Compound	Space group	Theory	V/N [Å³/atom]
Fe4Co3Pd	I41/amd	r2SCAN	12.1